According to GGA-PBEsol, a sheet of BiSbS3 (+2.4% biaxial strain in its plane) (remark: doubtful) has an ionisation energy of 6.15 eV.
According to PBEsol+D3(BJ), a two-dimensional (2D) nanosheet of InGaSSe (+2.4% in-plane uniaxial strain perpendicular to the shortest lattice vector) (remark: doubtful) has an ionisation energy of 6.03 eV.
At the GGA-PBE level, a two-dimensional (2D) nanosheet of MgP2SnS6 shows an ionisation energy of 5.81 eV.
At the LAK level, a two-dimensional (2D) nanosheet of GeSb2Se2Te2 (ε = +2.25% along the shortest lattice translation, zero transverse strain) (remark: doubtful) shows an ionisation energy of 5.77 eV.